First-principles data

AlMe2Cl adsorbed on α-cristobalite SiO2(101) with 4.9 single silanols per nm², molecular adsorbate, areal density 0.61 nm⁻² | rev-vdW-DF2//r2SCAN+rVV10 (remark: the same calculation in r2SCAN+rVV10 missed its lab check; counts from the monomer, though the vapour can be largely dimers) | adsorption energy, defined as E(adsorbate/surface) − E(surface) − E(free adsorbate) -1.26 eV
AsH3 on fluorinated monoclinic HfO2(-111) with 18.3 F/nm², molecular adsorbate, areal density 0.76 nm⁻² | HSE06-D3//r2SCAN+rVV10 (remark: not checked against measurements; the surface is metastable, as it has a lower form; a bond of the surface opens) | adsorption energy, defined as E(adsorbate/surface) − E(surface) − E(free adsorbate) -0.68 eV
N/monolayer MoS2 (freestanding), at an adsorbate coverage of 0.72 per square nanometre | rev-vdW-DF2//r2SCAN+rVV10 (remark: not checked against measurements) | adsorption energy, defined as E(adsorbate/surface) − E(surface) − E(free adsorbate) -1.46 eV | binding energy relative to ½ N2 (negative = more stable than ½ N2) 3.70 eV
MoO2Cl2 on the (111) face of fluorinated bixbyite In2O3 with 3.4 bridging F/nm², molecular adsorbate, areal density 0.56 nm⁻² | RPBE-D3//r2SCAN+rVV10 (remark: not checked against measurements; a bond of the surface opens) | adsorption energy, defined as E(adsorbate/surface) − E(surface) − E(free adsorbate) -0.99 eV
SiH4/anatase TiO2(101) adsorption system with a bare substrate, molecular adsorbate, areal density 0.86 nm⁻² | RPA+rSE@PBEsol//r2SCAN+rVV10 (remark: not checked against measurements) | adsorption energy, defined as E(adsorbate/surface) − E(surface) − E(free adsorbate) -0.38 eV
HfCp(NMe2)3 adsorbed on hydroxylated bixbyite Y2O3(111), with 3.1 bridging OH per nm², coverage 0.52 per nm², intact | ωB97M-V//r2SCAN+rVV10 (remark: not checked against measurements; a bond of the surface opens) | adsorption energy, defined as E(adsorbate/surface) − E(surface) − E(free adsorbate) -1.67 eV
CoCp2 adsorbed on Si(100)-(2×1), with one Cl on each dimer atom, molecular adsorbate, areal density 0.85 nm⁻² | HSE06-D3//r2SCAN+rVV10 (remark: not checked against measurements; the program warned about an electronic state; the gap nearly closes, so it's sensitive to the cell and method) | adsorption energy, defined as E(adsorbate/surface) − E(surface) − E(free adsorbate) -0.60 eV
H2Se(ads) on a-Al2O3, OH site density 7.2 /nm², molecular adsorbate, areal density 0.90 nm⁻² | HSE06-D3//r2SCAN+rVV10 (remark: not checked against measurements; one small patch, and a learned potential made the glass; the surface is metastable, as it has a lower form) | adsorption energy, defined as E(adsorbate/surface) − E(surface) − E(free adsorbate) -0.64 eV
Ru(acac)2(CO)2 adsorbed on Ru(0001) precovered with 7.5 H per nm², 1.59 nm² cell, acac: acetylacetonate | RPBE//rev-vdW-DF2 (remark: the same calculation in rev-vdW-DF2 missed its lab check on clean surfaces) | energy of adsorption (negative = exothermic) 0.77 eV | weakening of adsorption relative to the clean surface (positive if weaker) 0.24 eV
Cl2 adsorbate on OH/NH-terminated β-Si3N4(0001) (6.0 OH nm⁻², 6.0 NH nm⁻²), molecular adsorbate, areal density 0.67 nm⁻² | ωB97M-V//r2SCAN+rVV10 (remark: not checked against measurements; the surface is metastable, as it has a lower form) | adsorption energy, defined as E(adsorbate/surface) − E(surface) − E(free adsorbate) -0.36 eV
CH3C(CH2)NH2 adsorbed on δ-Ni2Si(100) (b < a < c setting) with Ni termination | RPBE//rev-vdW-DF2 (remark: the same calculation in rev-vdW-DF2 missed its lab check) | energy of adsorption (negative = exothermic) -0.83 eV | ΔE_form with CH4, NH3 and H2 gases as the energy reference 2.82 eV
adsorbed MoOBr3 on Mo(321) | rev-vdW-DF2 (remark: this method missed its lab check; some starts fell apart, so it may be short-lived) | energy of adsorption (negative = exothermic) -6.83 eV | energy of formation from Mo(s), HBr(g), H2O(g) and H2(g) -7.51 eV